{"formula": "MnRuPtAl", "sg": "F-43m", "xc": "HSE06", "bulk modulus B_0 [GPa]": 196}
{"formula": "TiWS2Te2", "sg": "P3m1", "xc": "TM", "mean density of states in a window of roughly ±0.2 eV centred on E_F [states/eV per atom]": 0.353}
{"formula": "ordered BaGaTa0.5Nb0.5O5", "sg": "P-1", "case": "biaxial ε_∥ = +1.2%, (001) plane", "xc": "PBEsol", "remark": "without LO-TO splitting", "highest phonon wavenumber at q = 0 (without LO–TO splitting) [cm^-1]": 868}
{"formula": "Hf3SSe5", "sg": "P31m", "xc": "MS1", "remark": "doubtful: it includes the strain energy of another functional's geometry", "formation enthalpy [eV/atom]": -1.4}
{"formula": "CsZnSbBrCl5", "sg": "P1", "xc": "PBEsol", "polycrystalline shear modulus in the Voigt-Reuss-Hill approximation [GPa]": 4.79, "isotropic Young's modulus in the Voigt–Reuss–Hill (VRH) scheme [GPa]": 13.00, "largest normal-mode wavenumber at the simulation cell's Brillouin-zone center [cm^-1]": 247.3, "Hill-averaged Poisson ratio": 0.357, "longitudinal wave velocity of the polycrystalline aggregate [km s⁻¹]": 2.596, "transverse elastic wave velocity in the polycrystal [km s⁻¹]": 1.225}
{"formula": "CuPt-ordered InGaP2", "sg": "R3m", "xc": "GFN1-xTB (tight binding)", "ΔE (vs. P-4m2 phase) [meV/atom]": 8.32}
{"formula": "Al4PAsSb2", "sg": "Pmm2", "xc": "PET-OMat-S (machine-learned potential)", "volume [Å3/atom]": 26}
{"formula": "RbMgAuTe2", "sg": "Cmme", "xc": "r2SCAN", "calculated E_gap [eV]": 2.5}